First-principles data

[r2SCAN+rVV10] α-bismuth selenide, Fe on the Bi site (Fe_{Bi}): minimum Fe–Se interatomic distance in charge state 0 = 2.52 Å, displacement of Fe from the lattice site in charge state 0 = 0.15 Å, minimum Fe–Se interatomic distance in charge state -1 = 2.61 Å, displacement of Fe from the lattice site in charge state -1 = 0.17 Å